DFT results

CaBiO2Cl (P21/m), (001) surface, 14.9 Å film; DFT-LDA; electron affinity 1.5 eV
Cs4Rb4Te3Se (I4mm); r2SCAN meta-GGA; energy of formation -1.2 eV/atom